Within r²SCAN+rVV10, H2S adsorbed on bare Rh(111) (coverage 1.01 per nm², intact) (remark: at best metastable, as a reacted form is lower in r2SCAN+rVV10) is found to have an energy cost of deforming the surface to its adsorbed geometry of 0.16 eV, a deformation energy of the adsorbate of 0.02 eV, an adsorbate-surface interaction energy E_int at the adsorbed geometry of -1.38 eV, a dispersion component of the adsorption energy from the nonlocal correlation functional of -0.26 eV, a ΔE_ZPE on adsorption of 0.09 eV and a maximum adsorbate vibrational wavenumber (harmonic approximation) of 2472 cm⁻¹.